At the r2SCAN shifted to the HSE06 gap level, Ba2Pd(AsO4)2 (No. 12) shows an onset of direct absorption at 1 per μm of 5.02 eV, a calculated onset above band gap of 1.35 eV, an onset of direct absorption at 10 per μm of 5.53 eV, a direct absorption at 589 nm of 0.00 per μm and an efficiency of an ideal solar cell 0.5 μm thick by direct absorption of 0.0 %.
At the DFT-r2SCAN level, CrRuP2 (No. 36) shows a log moment slope with log volume of 1.81 and a hydrostatic bulk modulus of 141 GPa.
According to r2SCAN+rVV10, C14H15NO (No. 2) has a quadrupole coupling size (N) of 5.89 MHz and a highest NQR line (N) of 4.57 MHz.
At the DFT-r2SCAN level, Y6PtAs2S3 (No. 12) shows a nearest neighbours (Y–S) of 2.80 Å, a nearest neighbours (Y–Pt) of 2.82 Å and a nearest neighbours (Y–As) of 2.83 Å.
According to r2SCAN+rVV10, Cs2NbSCl5 (I4mm) has an energy above hull of 0.0 meV/atom, a cohesive energy of 3.93 eV/atom and a density of 3.53 g/cm³.
At the DFT-r2SCAN level, Fe5Ni4Cu (No. 2) shows an electrons per atom (filled shells, Fe 3d) of 6.7, a band centre from the Fermi level (filled shells, Fe 3d) of -3.09 eV, an electrons per atom (filled shells, Ni 3d) of 8.8, a band centre from the Fermi level (filled shells, Ni 3d) of -2.37 eV, an electrons per atom (filled shells, Cu 3d) of 9.7 and a band centre from the Fermi level (filled shells, Cu 3d) of -3.40 eV.
According to DFT-r2SCAN, Ba2RhPt3Ge4 (No. 115) has a plasma frequency of 4.10 eV, a rms Fermi velocity of 4.91 ×10⁵ m/s, a resistivity times mean free path of 15.1 ×10⁻¹⁶ Ω m², a lowest plasma frequency of 2.34 eV, a highest plasma frequency of 4.74 eV and a resistivity times mean free path along best axis of 11.0 ×10⁻¹⁶ Ω m².
According to DFT-r2SCAN, AgPbAsO4 (No. 2) has a calculated band gap of 2.42 eV.
According to DFT-r2SCAN, Y3BiO7 (No. 2) has a hole mass (normal to the ac plane) of 2.1 m_e, a hole mass (at 6° from a) of 4.2 m_e and a hole mass (at 6° from c) of 10 m_e.
According to DFT-r2SCAN, Hf3Mo2Au (No. 123) has a nearest neighbours (Hf–Mo) of 2.81 Å and a nearest neighbours (Hf–Au) of 2.96 Å.
According to r2SCAN+U+rVV10, CsLaCoCl6 (No. 5) has a site moments (Co) of 2.69 μB.
At the r2SCAN+rVV10 level, Sn3S4 (R-3m) shows a width of hyperbolic range of 0.00 eV and a mean interband ε2 from 800 to 2500 nm of 20.